| compound | symmetry | theory | remark | maximum on-site magnetic moment [μB] | volume magnetization μ_0M [T] | energetic preference for ferromagnetism over the lowest-lying alternative ordering [meV per magnetic atom] |
|---|---|---|---|---|---|---|
| RhIn₃₂S₃₁ | P1 | r2SCAN | the magnetic order is undecided | 0.54 | 0.01 | 0.0 |